Computed values

Q: What does r2SCAN give for ZrNb4TaGe4 (space group P4/m)?
A: The ΔH_mix relative to Zr5TaGe4 (P4/m) and Nb5TaGe4 (P4/m) is 11.48 meV per atom.